Calculations on ordered LiCl0.8Br0.2 [Immm] (external pressure of 2.5 GPa) with PBE0@PBE yield a calculated band-gap energy of 7.96 eV. When Ge2InSbTe5 (trigonal, P-3m1) is measured, the density is 6.4356 g/cm³ (X-ray density from lattice parameters). With rev-vdW-DF2, we obtain for Ge2InSbTe5 [P3m1] a unit-cell edge length a of 4.242 angstrom, a lattice parameter c of 17.22 angstrom, a ρ_calc of 6.309 g/cm^3 and a mean distance to the closest neighbouring atom of 2.933 angstrom. Calculations on ordered Sc0.75Al0.25N [P-43m] (ε = +1.5% along [110], all other strain components zero) with r²SCAN yield a direction-averaged hole mass mh (harmonic mean) of 1.990 m_0, a strain energy of 2.111 meV per atom and a uniaxial tensile stress (negative in compression) of 3.628 GPa. With GGA-PBEsol, we obtain for Ru3Ge [Pm-3m] (on the lattice of Fe3Ge) a mean density of states in a window of roughly ±0.2 eV centred on EF of 1.372 states/eV per atom and a ⟨vF⟩ of 3.120 10⁵ m/s. Calculations on HfW2S6 [P3m1] with DFT-LDA yield a mean density of states in a window of roughly ±0.2 eV centred on EF of 0.120 states/eV per atom. Calculations on Ta2Ge [P-3m1] with MACE-MPA-0 (machine-learned potential) yield an E_f of 0.10 eV atom⁻¹. With WC, we obtain for TiZr2HfO8 [Pmm2] (remark: doubtful: it includes the strain energy of another functional's geometry) an E_f of -3.36 eV atom⁻¹. With GGA-PBEsol, we obtain for ZrHfGe2O8 [I-4m2] a minimum optical phonon frequency ω_min at the Γ point (imaginary modes negative) of 97.58 1/cm, a one-third of the trace of the high-frequency dielectric tensor of 4.413, a polarization-averaged long-wavelength refractive index of 2.101 and a Δn (ne − no) of 0.117.